Q: What does r2SCAN+rVV10 give for Zr4In2C3Bi2 (#164)?
A: The mean atomic volume is 19.9 Å3/atom.

Task: estimate the r2SCAN+rVV10 result for MgTe (#205).
Answer: shear modulus 17 GPa and elastic modulus (E) 43 GPa

Task: estimate the r²SCAN result for TiTa3Si2(113) surface (#22).
Answer: surface formation energy 2.83 J/m2

Q: What does r²SCAN give for Zr4Si5Se (#63)?
A: The bulk modulus is 129 GPa.

Q: What does rev-vdW-DF2 give for alpha-GeTe?
A: The calculated minimum direct energy gap is 0.72 eV.

Q: What does HSE06+D3 give for Bi2S3 (#166)?
A: The calculated minimum direct energy gap is 1.52 eV, the calculated energy gap including spin-orbit interaction is 0.81 eV, the density is 6.33 g/cm³ and the signed distance to the hull of all other phases (positive above) is 82 meV atom⁻¹.
In experiments on Bi2S3 (Pnma), the smallest direct gap is 1.7 eV (electrodeposited film) and the band gap is 1.3 eV (298 K). In experiments on Bi2S3 (bismuthinite, Pnma), the density is 6.781 g/cm³ (native mineral, specific gravity).

Task: estimate the r²SCAN result for MoC (#87) (nonmagnetic calculation).
Answer: E_f 0.18 eV atom⁻¹
Experimentally, MoC (phase not stated) has a formation enthalpy of -2 kcal/mol (298 K).

Q: What does r2SCAN+rVV10 give for CuScS2 (P3m1)?
A: The density is 4.00 g/cm³, the signed distance to the hull of all other phases (positive above) is -30 meV atom⁻¹ and the cohesive energy Ec is 5.13 eV atom⁻¹.

Q: What does r²SCAN give for MgAl2O4 (#141)?
A: The density is 3.61 g/cm³, the signed distance to the hull of all other phases (positive above) is 43 meV atom⁻¹ and the cohesive energy Ec is 6.10 eV atom⁻¹.
In the lab, MgAl2O4 (Fd-3m) shows a cohesive energy of 6.101 eV per atom. In the lab, MgAl2O4 (spinel, Fd-3m) shows a density of 3.57 g/cm³ (polycrystal, Raytran spinel).

Task: estimate the r²SCAN result for ScNiAl (#63).
Answer: net magnetic moment μ 0.00 μB per atom

Q: What does HSE06 give for AuAlS2 (#166)?
A: The calculated minimum direct energy gap is 3.01 eV.

Task: estimate the r2SCAN+U+rVV10 result for TlCu2VO5 (#99).
Answer: net magnetic moment μ 0.00 μB per atom

Task: estimate the r2SCAN+rVV10 result for SnV2Br6 (#10).
Answer: mean atomic volume 29.3 Å3/atom

Task: estimate the HSE06 result for InGa3Sb3As (#31).
Answer: calculated minimum direct energy gap 0.58 eV and calculated energy gap including spin-orbit interaction 0.37 eV

Q: What does r2SCAN+rVV10 give for IrAsSe(120) surface (#31)?
A: The surface formation energy is 1.67 J/m2.

Q: What does r²SCAN give for Cu24Al7Sb (#221)?
A: The E_f is -0.14 eV atom⁻¹.